PET-OMAD-S (machine-learned potential) predicts that GeBiInTe4 (P2, #3) has a formation energy of -0.11 eV per atom.
GGA-PBEsol predicts that ordered Hf0.25Zr0.25Ti0.5GeSi (C2, #5) (-2.4% uniaxial strain along [100]) has a longest distance from Hf to its first shell of neighbours of 2.891 Å and a mean transverse strain of 0.470 %.